Computed values

Crystal, Space group, System, Functional, Remark, Surface formation energy [J m-2]
MgZnSSe, R3m, "(11-20) surface, 4.0 Å film", PET-OMAD-S+D3(BJ) (machine-learned potential), -, 0.66
NiTi, Pnma, "(001) facet, 10.1 Å thick film", HSEsol, doubtful: it includes the strain energy of another functional's geometry, 2.44
CuPt3, P4/mmm, "(110) facet, 3.9 Å thick film", vdW-DF2, doubtful: it includes the strain energy of another functional's geometry, 1.24
Cu2Y3, Cmmm, "(100) facet, 4.4 Å thick film", MS0, doubtful: it includes the strain energy of another functional's geometry, 1.13
PPtRu, F-43m, "(110) facet, 15.7 Å thick film", r²SCAN+SOC, -, 1.84
Mn3Sn, P63/mmc, "(10-10) facet, 9.3 Å thick film", PBEsol, doubtful, 1.27
InPtZr, F-43m, "(110) facet, 11.2 Å thick film", PBEsol, -, 1.51
SrGeN2, P21/c, "(001) surface, 13.1 Å film", SCAN+rVV10, doubtful: it includes the strain energy of another functional's geometry, 1.41
TiVMoCo, P4mm, "(110) surface, 8.5 Å film", optB86b-vdW, doubtful: it includes the strain energy of another functional's geometry, 2.58
Pt5Ta4Zn, P4/mmm, "(101) facet, 8.3 Å thick film", PET-OMat-S (machine-learned potential), -, 2.26
La4N2O, R-3m, "(11-20) facet, 9.1 Å thick film", MACE-MPA-0 (machine-learned potential), -, 0.76
Ge3Ru4V, I4/mmm, "(100) facet, 10.6 Å thick film", r2SCAN, -, 1.38
N3V4, I4/mmm, "(100) facet, 6.1 Å thick film", PET-OMAD-S (machine-learned potential), -, 1.37
lithium stannate, Cmc21, "(100) facet, 15.1 Å thick film", optB88-vdW, doubtful: it includes the strain energy of another functional's geometry, 0.79
LaN2OTa, P21/m, "(010) facet, 7.8 Å thick film", TM, doubtful: it includes the strain energy of another functional's geometry, 1.07
GeHf, Cmcm, "(001) facet, 9.6 Å thick film", r²SCAN+D3(BJ)+SOC, doubtful: it includes the strain energy of another functional's geometry, 1.80
CdS2Se3Zn4, Imm2, "(100) facet, 5.9 Å thick film", PBEsol, -, 0.45
GeIn2La3, P-3m1, "(10-10) facet, 4.7 Å thick film", vdW-DF3-opt1, doubtful: it includes the strain energy of another functional's geometry, 1.02
Cd4HgS4Te, Cm, "(010) facet, 6.3 Å thick film", LDA, doubtful: it includes the strain energy of another functional's geometry, 0.50
plutonium diantimonide, Cmce, "(110) facet, 4.3 Å thick film", PBEsol, -, 0.69
thallium hexafluorogermanate, P-3m1, "(11-20) facet, 8.7 Å thick film", PET-OMat-S (machine-learned potential), -, 0.19
K3OBr, P4/mbm, "(100) surface, 14.5 Å film", mBEEF, doubtful: it includes the strain energy of another functional's geometry, 0.29
Mo3Pt2N, P4132, "(001) surface, 3.4 Å film", r2SCAN, -, 2.73
Pt2PdGe4, R-3m, "(11-20) surface, 6.0 Å film", r2SCAN, -, 0.96